Calculated properties

| compound | theory | remark | E_ads (vs. isolated atom, negative = bound) [eV] |
|---|---|---|---|
| a single Ni adatom on Ru(0001) under 3% of biaxial tension | RPBE | the same calculation in r2SCAN+rVV10 missed its lab check on metal adatoms | -3.742 |
| lone Al atom adsorbed on Cu(100) with both in-plane lattice constants expanded by 3% | RPBE | the same calculation in r2SCAN+rVV10 missed its lab check on metal adatoms | -3.071 |